{"formula": "GaN", "case": "Fe in an interstitial position, charge +3, spin 5/2, about C3v symmetry, nucleus: Ga with 4 N at 1.93 to 2.02 Å, 4.21 Å from the atom with the most spin, mean of 3 alike", "xc": "PBEsol on HSE06 geometries", "⁶⁹Ga quadrupole coupling constant [MHz]": 21.5, "atomic spin population (Voronoi partitioning) [electrons]": 0.008}